First-principles data

At the DFT-r2SCAN level, MgZn₂S₃ in Imm2, No. 44 shows an rms vibrational amplitude of S in the a direction at 298 K of 0.096 Å, a b-axis RMS displacement of S at 298 K of 0.095 Å and an rms vibrational amplitude of sulfur in the c direction at 298 K of 0.095 Å.